DFT results

MoO2Cl2 on clean anatase TiO2(001), molecularly adsorbed at 0.78 per nm²; r2SCAN+rVV10 (remark: partly dissociated, with a bond stretched by over 18%; the real surface's reconstruction is left out; the surface is metastable, as it has a lower form; a bond of the surface opens); distortion energy of the surface on adsorption 4.65 eV; deformation energy of the adsorbate 4.66 eV; ΔE_int of the deformed adsorbate and slab -12.98 eV; E_ads,nl (nonlocal dispersion part of the adsorption energy) -0.47 eV; change in zero-point energy upon adsorption 0.05 eV; highest adsorbate harmonic frequency 1008 cm⁻¹
ZnEt2 adsorbed on Ge(111), with one Cl on each top Ge atom, molecularly adsorbed at 0.80 per nm²; r2SCAN+rVV10 (remark: at best metastable, as a reacted form is lower in r2SCAN+rVV10); distortion energy of the surface on adsorption 0.00 eV; deformation energy of the adsorbate 0.00 eV; ΔE_int of the deformed adsorbate and slab -0.40 eV; E_ads,nl (nonlocal dispersion part of the adsorption energy) -0.27 eV
GaMe3 adsorbed on GaN(10-10), with one OH on each top Ga and one H on each top N, molecularly adsorbed at 1.01 per nm²; r2SCAN+rVV10; distortion energy of the surface on adsorption 0.22 eV; deformation energy of the adsorbate 0.22 eV; ΔE_int of the deformed adsorbate and slab -1.49 eV; E_ads,nl (nonlocal dispersion part of the adsorption energy) -0.37 eV
acetylacetone (enol) adsorbed on bare diamond(100), with symmetric dimers (2×1), molecularly adsorbed at 0.99 per nm²; r2SCAN+rVV10 (remark: at best metastable, as a reacted form is lower in r2SCAN+rVV10); distortion energy of the surface on adsorption 2.68 eV; deformation energy of the adsorbate 6.13 eV; ΔE_int of the deformed adsorbate and slab -14.00 eV; E_ads,nl (nonlocal dispersion part of the adsorption energy) -0.70 eV
clean monoclinic HfO2(001) substrate after H2 adsorption, molecularly adsorbed at 0.95 per nm²; r2SCAN+rVV10 (remark: the surface is metastable, as it has a lower form); distortion energy of the surface on adsorption 0.01 eV; deformation energy of the adsorbate 0.01 eV; ΔE_int of the deformed adsorbate and slab -0.29 eV; E_ads,nl (nonlocal dispersion part of the adsorption energy) -0.07 eV; change in zero-point energy upon adsorption 0.13 eV; highest adsorbate harmonic frequency 4130 cm⁻¹
CHF3 on fluorinated rutile SnO2(110) (4.7 terminal F and 4.7 bridging F per nm²), molecularly adsorbed at 0.78 per nm²; r2SCAN+rVV10; distortion energy of the surface on adsorption 0.01 eV; deformation energy of the adsorbate 0.01 eV; ΔE_int of the deformed adsorbate and slab -0.37 eV; E_ads,nl (nonlocal dispersion part of the adsorption energy) -0.16 eV; change in zero-point energy upon adsorption 0.02 eV; highest adsorbate harmonic frequency 3148 cm⁻¹
CoCp2 adsorbed on hydroxylated wurtzite ZnO(0001), with 5.6 bridging OH per nm², molecularly adsorbed at 0.92 per nm²; r2SCAN+rVV10 (remark: the slab has an unscreened polarization field; at best metastable, as a reacted form is lower in r2SCAN+rVV10); distortion energy of the surface on adsorption 0.02 eV; deformation energy of the adsorbate 0.00 eV; ΔE_int of the deformed adsorbate and slab -0.78 eV; E_ads,nl (nonlocal dispersion part of the adsorption energy) -0.49 eV